DFT (PBEsol) predicts that the (001) surface of TiTaSi4 [P2/c] (8.3 Å thick) has a mean nearest-neighbor separation of 2.505 angstrom, a slab thickness d between the centres of the outermost atoms of 7.298 angstrom and a separation of the closest pair of atoms of 2.471 angstrom.

HSE03 gives a free-standing 2D crystal of BiSbSe2Te a calculated width of the largest electronic gap close to E_F of 1.189 eV and a calculated E_gap (HOMO-LUMO) of 1.189 eV.

DFT (PBE) predicts that Na4PdPtAs4 [C2/m] has an average bond length from Pd to its 4 closest atoms of 2.541 angstrom and an average bond length from Pt to its 4 closest atoms of 2.533 angstrom.

DFT (PBEsol) predicts that Al at the Si position (site 1 of 2) in ordered Ge0.5Si2.5N4 [I-4] (substituted fraction x = 1/10) has a length of lattice vector a of 6.538 angstrom, a cell length c of 6.571 angstrom, an average of the 4 shortest interatomic distances from the doping site of 1.859 angstrom and a change in cell volume per atom of 1.525 %.

DFT (PBEsol) gives a neutral Ti-on-Si antisite (site 2 of 3) in Ti4Si3Ge [P2/m] (32-atom cell) an average outward displacement of the defect's nearest neighbors of -0.003 angstrom and a largest host-atom relaxation distance of 0.167 angstrom.

DFT (PBE) gives Bi at the Ge position in Sn2CGe [P3m1] (substituted fraction x = 1/9) a length of lattice vector a of 3.968 angstrom, a cell length c of 6.778 angstrom, an average of the 4 shortest interatomic distances from the doping site of 2.855 angstrom and a change in cell volume per atom of 2.260 %.

PET-OMAD-S+D3(BJ) (machine-learned potential) gives Br at the Se position in Te2Se [C2] (substituted fraction x = 1/8) (remark: doubtful) a ΔE_sub of -0.6 eV.

r2SCAN meta-GGA gives the (001) surface of rock-salt vanadium monocarbide (14.4 Å thick) an E_vac − E_F of 4.3 eV. As measured, VC (Fm-3m) has a work function of 3.85 eV (298 K).